DFT results

hydroxylated m-HfO2(-111) slab with 2.3 singly coordinated and 2.3 bridge-bonded OH groups per nm² of surface, O atom (bonded to C and Hf; one of 2 alike) of intact adsorbed Hf(OtBu)4, adsorbed at an areal density of 0.57/nm² | r²SCAN on r²SCAN+rVV10 geometries | net Bader charge of the oxygen atom in the ground state: -1.21 e | QTAIM charge of O in the presence of the core hole, including the hole's charge: -0.71 e | core-hole-induced increase in the adsorbate's Bader electron count (overestimates CT): 0.16 | highest minus lowest initial-state O 1s core-level shift (CLS) among like atoms: 0.34 eV